DFT results

r2SCAN ΔSCF on r2SCAN+rVV10 geometries run on hydroxylated monoclinic ZrO2(-111) surface (4.5 bridging OH/nm²), Zr atom (in C2H6NZr; bonded to N, and to 4 O of the surface) of the adsorbed product of the step O-H* + (O)2Zr(NMe2)2* → (O)3Zr(NMe2)* + HNMe2 (earlier: Zr(NMe2)4 binds at O-H and loses NMe2 as HNMe2, then the grafted group loses NMe2 as HNMe2 to another O-H), surface concentration Γ = 0.75 nm⁻² (remark: not checked against measurements; the product may have lower forms; less sure for a transition metal in a compound) finished: core-level Zr 3d5/2 binding-energy shift (relative to Zr bonded to 4 N in gaseous Zr(NMe2)4) = -0.23 eV, initial-state part of the Zr 3d5/2 shift (relative to Zr bonded to 4 N in gaseous Zr(NMe2)4) = 0.42 eV, final-state (screening) part of the Zr 3d5/2 shift (relative to Zr bonded to 4 N in gaseous Zr(NMe2)4) = -0.65 eV